formula; symmetry; case; experiment; functional; remark; result
CsB3H3; Fm-3m, No. 225; -; -; PBEsol; -; highest zone-centre vibration of the computed cell 2495 cm⁻¹
ZnCdBe2Se4; Cm, No. 8; -; -; PET-OMat-S (machine-learned potential); -; formation energy -0.69 eV/atom
Hf2CN; C2/m, No. 12; neutral V(C) defect, supercell size: 32 atoms, reference: pure elements; -; PBE; -; formation energy 1.80 eV
AuPd; -; (11-20) film, ~7 Å slab cut parallel to {110} of the cubic parent structure, with Ag occupying the outermost Pd sites; -; PBEsol; doubtful; density of states within about 0.2 eV of the Fermi level 0.395 states/eV per atom
NiMnP; P-62m, No. 189; neutral V(P) defect (next to 3 Mn and 6 Ni), supercell size: 27 atoms, reference: pure elements; -; r²SCAN; doubtful: it includes the strain energy of another functional's geometry; formation energy 1.14 eV
CuNi2Ir; Pmmm, No. 47; -; -; PBE; -; "lattice constant a 2.613 Å; lattice constant b 3.614 Å; lattice constant c 5.148 Å; density 12.74 g/cm³; mean distance to the nearest neighbour 2.568 Å; shortest distance between two atoms 2.563 Å"
ordered Ga0.5Al0.5As; Pmc21, No. 26; (010) surface plane, film thickness 6.9 Å; -; PBE; -; electron affinity 3.64 eV
KRbNiO2; Cmcm; -; -; PBE; -; computed band gap 1.01 eV
AlB2-type scandium diboride; -; (11-20) surface plane, film thickness 10.9 Å; -; BLYP; -; density of states within about 0.2 eV of the Fermi level 0.383 states/eV per atom
ZnCd2S2Se; Imm2, No. 44; (010) surface plane, film thickness 6.1 Å; -; HSE06@PBE; -; computed smallest direct gap 2.575 eV
HfTiN2Cl2; Pmm2; sheet, 1 layer; -; PBE+D3(BJ); -; computed band gap 0.99 eV
GaInS3; Cc, No. 9; -; -; PBEsol; -; volume 23.8 Å³/atom
Cd2V2O7; C2/m; -; -; PBEsol; -; shortest distance between two atoms 1.704 Å
W2Si3C5; R3m, No. 160; -; -; PBEsol; -; density of states within about 0.4 eV of the Fermi level 0.280 states/eV per atom
CdH2O2; P-3m1, No. 164; neutral V(Cd) defect, supercell size: 30 atoms, reference: pure elements; -; r2SCAN+rVV10; -; formation energy 6.25 eV
Y2O3; Pbcn; (010) surface, 5.8 Å film; Y2O3 (Ia-3): electron affinity = 1.84 eV; PBE; -; electron affinity 2.67 eV